Crystal	System	Functional	Remark	Isotropic hyperfine coupling a_iso(¹H) [MHz]	¹H hyperfine interaction along the principal axis of weakest coupling [MHz]	¹H HFCC (intermediate-magnitude principal component) [MHz]	Principal value of A(¹H) with the largest magnitude [MHz]
amorphous InGaZnO4 of low density (5.53 g/cm³)	H atom (neighbours In at 2.23 Å (which has 5 O); nearest O at 1.76 and 2.51 Å; H at 2.27 Å) at an O vacancy holding two H (charge +1; as two H on metals; the missing O was bonded to 2 In, 1 Ga and 1 Zn; nearest metals Ga at 1.7 Å, Zn at 2.0 Å, In at 2.6 Å, In at 2.9 Å and Ga at 3.1 Å)	LAK on r2SCAN geometries	a learned potential made the glass; the structure isn't a minimum in HSE06; this form is never the stable one in HSE06	907	901	910	911
amorphous Ga-Zn-O with Ga:Zn = 1:1	H atom (neighbours Zn at 1.66 Å (which has 3 O), Zn at 1.68 Å (3 O); nearest O at 2.45 and 2.49 Å) at an O vacancy holding one H (charge 0; as H on metal; the missing O was bonded to 1 Ga and 3 Zn; nearest metals Zn at 2.0 Å, Zn at 2.0 Å, Ga at 2.0 Å, Zn at 2.1 Å and Zn at 3.6 Å)	DFT-r2SCAN	not checked against measurements; a learned potential made the glass; this form is never the stable one in HSE06	3.3	2.2	2.5	5.2
Ga₂O₃ in the amorphous state	H atom (neighbours Ga at 1.52 Å (which has 4 O); nearest O at 2.35 and 2.52 Å) at an O vacancy holding one H (charge 0; as H on metal; the missing O was bonded to 3 Ga; nearest metals Ga at 1.8 Å, Ga at 1.8 Å, Ga at 2.5 Å, Ga at 3.1 Å and Ga at 3.4 Å)	LAK on r2SCAN geometries	not checked against measurements; a learned potential made the glass; this form is never the stable one in HSE06	31.4	29.2	30.1	34.8
amorphous Ga-Zn oxide (Ga:Zn = 2:1)	H atom (neighbours Ga at 1.63 Å (which has 4 O), Zn at 1.66 Å (3 O); nearest O at 2.55 and 2.62 Å) at an O vacancy holding one H (charge 0; as H on metal; the missing O was bonded to 2 Ga and 1 Zn; nearest metals Zn at 1.8 Å, Ga at 1.8 Å, Ga at 2.4 Å, Ga at 3.0 Å and Ga at 3.3 Å)	DFT-r2SCAN	not checked against measurements; a learned potential made the glass; this form is never the stable one in HSE06	5.3	4.0	4.6	7.3
In-Ga-Zn oxide (amorphous, 1:3:2 metal atomic ratio)	H atom (neighbours Zn at 1.75 Å (which has 4 O); nearest O at 2.31 and 2.40 Å) with the most spin in its sphere at interstitial H (charge 0; as H on metal; nearest metals Zn at 1.7 Å, Ga at 2.8 Å, Ga at 2.8 Å, Zn at 3.0 Å and Zn at 3.1 Å)	HSE06 on r2SCAN geometries	a learned potential made the glass; the structure isn't a minimum in HSE06; this form is never the stable one in HSE06	1091	1089	1090	1094
amorphous Ga-Zn-O with Ga:Zn = 5:1	H atom (neighbours Ga at 1.55 Å (which has 3 O), Ga at 2.18 Å (3 O); nearest O at 2.46 and 2.74 Å) at an O vacancy holding one H (charge 0; as H on metal; the missing O was bonded to 3 Ga; nearest metals Ga at 1.7 Å, Ga at 1.8 Å, Ga at 2.0 Å, Ga at 3.2 Å and Ga at 3.5 Å)	HSE06 on r2SCAN geometries	not checked against measurements; a learned potential made the glass; this form is never the stable one in HSE06	106	99.0	102	118